According to r2SCAN+rVV10, the reaction Al-O + HCl → Al-Cl + H-O of one molecule with one Al-O bond in vitreous Al2SiO5 (one site selected for a low-lying transition state and product, d(Al–O) = 1.7 Å, ∠Al–O–Al = 126°, attacked Al with 4 O neighbors, leaving O with 2 Al) (remark: this method missed its lab check on reaction energies; a learned potential made the glass; other bonds change too; the search is unsure in glasses with a metal; the molecule falls apart with no barrier; the attacked bond doesn't fully break) has a free energy change of the reaction at 25 °C with every gaseous species at 1 bar of -0.57 eV, a free energy change of the reaction at 400 °C with every gaseous species at 1 bar of 0.04 eV and a free energy change of the reaction at 900 °C with every gaseous species at 1 bar of 0.82 eV. At the r2SCAN+rVV10 level, the reaction Nb-O + H2S → Nb-SH + H-O of one molecule with one Nb-O bond in amorphous Nb2O5 (at one 1.86 Å bond picked as typical, with the attacked Nb bonded to 6 O, and the leaving O to 2 Nb at an angle of 145° to the bond) (remark: this method missed its lab check on reaction energies; a learned potential made the glass; other bonds change too; the search is unsure in glasses with a metal; the molecule splits at another bond first) shows a free energy change of the reaction at 25 °C with every gaseous species at 1 bar of 1.08 eV, a free energy change of the reaction at 400 °C with every gaseous species at 1 bar of 1.71 eV and a free energy change of the reaction at 900 °C with every gaseous species at 1 bar of 2.50 eV. According to r2SCAN+rVV10, the reaction Hf-O + H2S → Hf-SH + H-O of one molecule with one Hf-O bond in amorphous HfSiO4 (at one 2.02 Å bond picked as typical, with the attacked Hf bonded to 6 O, and the leaving O to 3 Hf at angles of 113° and 147° to the bond) (remark: this method missed its lab check on reaction energies; a learned potential made the glass; other bonds change too; the search is unsure in glasses with a metal; the attacked bond doesn't fully break; includes a lasting rearrangement of the glass) has a free energy change of the reaction at 25 °C with every gaseous species at 1 bar of 1.34 eV, a free energy change of the reaction at 400 °C with every gaseous species at 1 bar of 2.01 eV and a free energy change of the reaction at 900 °C with every gaseous species at 1 bar of 2.87 eV. According to r2SCAN+rVV10, the reaction Si-N + HBr → Si-Br + H-N of one molecule with one Si-N bond in amorphous SiOCN with 11% H (modelled as Si40O40N18C10H14) (at one 1.74 Å bond picked as typical, with the attacked Si bonded to 3 O and 1 N, and the leaving N to 1 H and 2 Si at angles of 107° and 139° to the bond) (remark: this method missed its lab check on reaction energies; the glass is a bond-switching model; the attacked bond doesn't fully break) has a free energy change of the reaction at 25 °C with every gaseous species at 1 bar of 1.64 eV, a free energy change of the reaction at 400 °C with every gaseous species at 1 bar of 2.24 eV and a free energy change of the reaction at 900 °C with every gaseous species at 1 bar of 3.01 eV. At the r2SCAN+rVV10 level, the reaction Sn-O + NH3 → Sn-NH2 + H-O of one molecule with one Sn-O bond in amorphous SnO2 (at one 2.07 Å bond picked as typical, with the attacked Sn bonded to 5 O, and the leaving O to 3 Sn at angles of 113° and 128° to the bond) (remark: this method missed its lab check on reaction energies; a learned potential made the glass; other bonds change too; the search is unsure in glasses with a metal; the attacked bond doesn't fully break; includes a lasting rearrangement of the glass) shows a free energy change of the reaction at 25 °C with every gaseous species at 1 bar of 2.47 eV, a free energy change of the reaction at 400 °C with every gaseous species at 1 bar of 3.15 eV and a free energy change of the reaction at 900 °C with every gaseous species at 1 bar of 4.02 eV. At the r2SCAN+rVV10 level, the reaction B-C + HBr → B-Br + H-C of one molecule with one B-C bond in H-containing amorphous SiBCN (8 at.% H, simulated as Si28B24N54C8H10) (at one 1.57 Å bond taken as typical, where the attacked boron bonds to 2 N and 1 C and the departing carbon to 2 B and 2 Si, making angles of 108°, 113° and 114° with the bond) (remark: this method missed its lab check on reaction energies; the glass is a bond-switching model; this glass's gap and easiest reactions may be those of defects) shows a free energy change of the reaction at 25 °C with every gaseous species at 1 bar of 2.32 eV, a free energy change of the reaction at 400 °C with every gaseous species at 1 bar of 2.96 eV and a free energy change of the reaction at 900 °C with every gaseous species at 1 bar of 3.79 eV.